[HSE06] rhombohedral ordered Na0.8Li0.2I (space group No. 166), ε_biax = +1% in the (11-20) plane: calculated smallest valence-to-conduction band gap at the same k-point = 4.640 eV, strain-induced change in total energy = 0.581 meV per atom, average in-plane normal stress (+ tensile, − compressive) = 0.287 GPa